compound, case, method, remark, result
clean monoclinic ZrO₂(1̄11) surface, "O atom (bonded to C, and to Zr of the surface; O-C 1.27 Å, O-surface Zr 2.20 Å) of intact adsorbed W(CO)6, adsorbed at an areal density of 0.75/nm²", HSE06 ΔSCF on r²SCAN+rVV10 geometries, "its lab check passed, but had no case like this", "O 1s binding energy (referenced to the vacuum level of the adsorbate-free surface, calibrated to one measured line) 536.21 eV; ΔE_B(O 1s) relative to the substrate line 1.03 eV"
a-Al₂O₃ functionalized with OH at 7.2 groups/nm², "surface O atom (bonded to H and Al, and to Ta of the adsorbate; donating an H bond to O; 0.6 Å below the adsorbate-free surface's top heavy atom) beside intact adsorbed Ta(NMe2)5, adsorbed at an areal density of 0.45/nm²", PBEsol ΔSCF on r²SCAN+rVV10 geometries, "its lab check passed, but had no case like this; one small patch, and a learned potential made the glass; the surface is metastable, as it has a lower form; partly dissociated, with a bond stretched by over 18%; at best metastable, as a reacted form is lower; a bond of the surface opens", "O 1s binding energy (referenced to the vacuum level of the adsorbate-free surface, calibrated to one measured line) 536.49 eV; ΔE_B(O 1s) relative to the substrate line 0.44 eV"
(1̄11)-oriented monoclinic HfO₂ after surface hydroxylation (2.3 × 10¹⁴ terminal and 2.3 × 10¹⁴ bridging OH groups/cm²), "surface O atom (bonded to 3 Hf, and to Co of the adsorbate; 1.2 Å below the adsorbate-free surface's top heavy atom) beside the adsorbed product of the step Co(CO)3(NO) → Co(CO)2(NO)* + CO, adsorbed at an areal density of 0.76/nm²", PBEsol ΔSCF on r²SCAN+rVV10 geometries, "its lab check passed, but had no case like this; the product may have lower forms; less sure, as electrons probably drifted into a level that the hole pulls down", "O 1s binding energy (referenced to the vacuum level of the adsorbate-free surface, calibrated to one measured line) 535.80 eV; ΔE_B(O 1s) relative to the substrate line 0.46 eV"
clean Si₀.₅Ge₀.₅(100)-p(2×2) with buckled dimers, "O atom (in O3Ru; bonded to Ru, and to Si of the surface) of reacted RuO4 (split into ORu (on Ge and Si), 2 × O (on Ge and Si) and O (on Si)), adsorbed at an areal density of 0.82/nm²", HSE06 ΔSCF on r²SCAN+rVV10 geometries, "its lab check passed, but had no case like this; one random arrangement of the alloy; other products may be lower", "O 1s binding energy (referenced to the vacuum level of the adsorbate-free surface, calibrated to one measured line) 533.88 eV"
"hydroxylated wurtzite ZnO(101̄0) slab with surface densities of 3.0 terminal OH, 3.0 bridging OH and 3.0 H₂O per nm²", "O atom (in C9H21O3Ti; bonded to C and Ti; accepting an H bond from O; one of 3 alike) of the adsorbed product of the step O-H* + Ti(OiPr)4 → O-Ti(OiPr)3* + iPrOH, adsorbed at an areal density of 0.75/nm²", PBEsol ΔSCF on r²SCAN+rVV10 geometries, "its lab check passed, but had no case like this; the product may have lower forms", "O 1s binding energy (referenced to the vacuum level of the adsorbate-free surface, calibrated to one measured line) 535.84 eV; ΔE_B(O 1s) relative to the substrate line 0.79 eV"
"hydroxylated α-cristobalite SiO₂(101) (single silanols, 4.9 OH/nm²)", "surface O atom (bonded to Si, and to Zr of the adsorbate; 0.2 Å below the adsorbate-free surface's top heavy atom) beside the adsorbed product of the step O-Zr(C5H5)(NMe2)2* + O3 → O-Zr(NMe2)2(C5H5O3)* (earlier: ZrCp(NMe2)3 binds at O-H and loses NMe2 as HNMe2), adsorbed at an areal density of 0.61/nm²", HSE06 ΔSCF on r²SCAN+rVV10 geometries, "its lab check passed, but had no case like this; the product may have lower forms", "O 1s binding energy (referenced to the vacuum level of the adsorbate-free surface, calibrated to one measured line) 536.34 eV; ΔE_B(O 1s) relative to the substrate line -1.61 eV"
hydroxylated hexagonal La₂O₃(0001) (10.0 OH/nm²), "O atom (bonded to H and C, and to La of the surface; accepting 2 H bonds from O, donating an H bond to O) of intact adsorbed iPrOH, adsorbed at an areal density of 0.83/nm²", HSE06 ΔSCF on r²SCAN+rVV10 geometries, "its lab check passed, but had no case like this; one of several forms of this termination; the surface is metastable, as it has a lower form; a little less sure, as it converged slowly", "O 1s binding energy (referenced to the vacuum level of the adsorbate-free surface, calibrated to one measured line) 535.81 eV"
clean anatase-TiO₂(101) slab, "surface O atom (bonded to 3 Ti, and to Mo of the adsorbate; 0.1 Å below the adsorbate-free surface's top heavy atom) beside intact adsorbed MoF6, adsorbed at an areal density of 0.86/nm²", r²SCAN ΔSCF on r²SCAN+rVV10 geometries, "its lab check passed, but had no case like this; at best metastable, as a reacted form is lower", "O 1s binding energy (referenced to the vacuum level of the adsorbate-free surface, calibrated to one measured line) 536.47 eV; ΔE_B(O 1s) relative to the substrate line 0.89 eV; initial-state part of BE(O 1s) − BE(substrate O 1s) 0.69 eV; core-hole screening contribution to the O 1s BE shift relative to the substrate signal 0.20 eV"
chlorine-passivated Si(111) surface with one Cl per outermost Si atom, "O atom (bonded to 2 Si of the surface; one of 2 alike) of reacted RuO4 (split into ClO2Ru (with Cl from the slab, on Si) and 2 × O (on Si)), adsorbed at an areal density of 0.87/nm²", PBEsol ΔSCF on r²SCAN+rVV10 geometries, "its lab check passed, but had no case like this; other products may be lower", "O 1s binding energy (referenced to the vacuum level of the adsorbate-free surface, calibrated to one measured line) 536.69 eV"
bare bixbyite In2O3(111), "surface O atom (bonded to 3 In, and to Ta of the adsorbate; 0.5 Å below the adsorbate-free surface's top heavy atom) beside reacted TaCl5 (split into Cl4Ta (on In and O) and Cl (on In)), coverage 0.56 per nm²", r²SCAN ΔSCF on r²SCAN+rVV10 geometries, "its lab check passed, but had no case like this; other products may be lower", "O 1s binding energy (referenced to the vacuum level of the adsorbate-free surface, calibrated to one measured line) 535.78 eV; ΔE_B(O 1s) relative to the substrate line 0.84 eV; initial-state part of BE(O 1s) − BE(substrate O 1s) 0.58 eV; core-hole screening contribution to the O 1s BE shift relative to the substrate signal 0.26 eV"